Calculated properties

4H-silicon carbide in #186, Mo incorporated on the Si sublattice (MoSi), 4H polytype, charge -1, spin 3/2, on the quasi-cubic site of Si, about Cs symmetry, nucleus: C with 3 Si at 1.85 Å and 1 Mo at 2.09 Å, 2.09 Å from the atom with the most spin; PBEsol on HSE06 geometries; carbon-13 contact hyperfine coupling -9.01 MHz; axial component b of the carbon-13 hyperfine tensor (A∥ = a + 2b) 0.51 MHz; Voronoi atomic spin population ρ 0.074 electrons
C (carbon) in #227, Sn–vacancy pair (SnC–VC), charge -1, spin 1/2, about C2h symmetry, nucleus: C with 3 C at 1.51 to 1.52 Å and 1 Sn at 2.09 Å, with the most spin, mean of 4 alike; HSE06; carbon-13 contact hyperfine coupling 69.8 MHz; axial component b of the carbon-13 hyperfine tensor (A∥ = a + 2b) 23.0 MHz; Voronoi atomic spin population ρ 0.193 electrons; s-projected spin magnetization within the atom's PAW sphere 0.013 electrons; p-orbital spin population in the atom's PAW sphere 0.125 electrons